First-principles data

[PBEsol+DMFT] Pd3Cu2 [R-3m, No. 166], P = 8 GPa: largest paramagnetic-state d-shell local moment at long times = 0.079 Bohr magnetons, max. d-shell μ_inst = 0.651 Bohr magnetons, mass enhancement m*/m = 1.094